{"formula": "WMoS2Se2", "sg": "P-6m2, hexagonal", "case": "ε_biax = -4.5% in the (0001) plane, all other strains zero", "xc": "PBE+D3(BJ)", "mean nearest-neighbor separation [Å]": 2.441, "minimum first-shell distance around Se [Å]": 2.492, "maximum first-shell Se–neighbour separation r_max [Å]": 2.492}
{"formula": "Cu2InGaS4", "sg": "I-4, tetragonal", "case": "using the Cu2InGaSe4 cell parameters", "xc": "GGA-PBEsol", "mean nearest-neighbor separation [Å]": 2.429, "⟨d_NN⟩ (S site, 4-fold coordination) [Å]": 2.454}
{"formula": "ordered Cd0.5Zn0.5O", "sg": "P3m1, trigonal", "case": "+4.5% shear, axes [0001] and [1-100]", "xc": "GGA-PBE", "mean nearest-neighbor separation [Å]": 2.064, "minimum first-shell distance around O [Å]": 1.969, "maximum first-shell O–neighbour separation r_max [Å]": 2.233}
{"formula": "Te", "sg": "Pm-3m, cubic", "case": "ε_biax = -3.6% in the (001) plane, all other strains zero", "xc": "GGA-PBE", "mean nearest-neighbor separation [Å]": 3.084, "minimum first-shell distance around Te [Å]": 3.084, "maximum first-shell Te–neighbour separation r_max [Å]": 3.199}
{"formula": "Ba2HfPbO6", "sg": "P4/mmm, tetragonal", "case": "ε_biax = +1.5% in the (001) plane, all other strains zero", "xc": "GGA-PBEsol", "mean nearest-neighbor separation [Å]": 2.275, "minimum first-shell distance around Ba [Å]": 2.979, "maximum first-shell Ba–neighbour separation r_max [Å]": 3.022}
{"formula": "CdSnP2", "sg": "I-42d, tetragonal", "case": "using the ZnSnP2 cell parameters", "xc": "GGA-PBEsol", "mean nearest-neighbor separation [Å]": 2.436, "⟨d_NN⟩ (Cd site, 4-fold coordination) [Å]": 2.439}
{"formula": "In", "sg": "I41/amd", "xc": "r2SCAN meta-GGA", "mean nearest-neighbor separation [Å]": 3.077, "lattice constant a [Å]": 5.956, "cell length c [Å]": 3.097, "⟨d_NN⟩ (In site, 6-fold coordination) [Å]": 3.084}
{"formula": "Sn2BiPCl2", "case": "ultrathin sheet", "xc": "r2SCAN meta-GGA", "mean nearest-neighbor separation [Å]": 2.449, "out-of-plane distance between the outermost atoms [Å]": 3.789, "lattice constant a [Å]": 4.206, "lattice parameter b [Å]": 7.281, "⟨d_NN⟩ (Bi site, 3-fold coordination) [Å]": 2.883}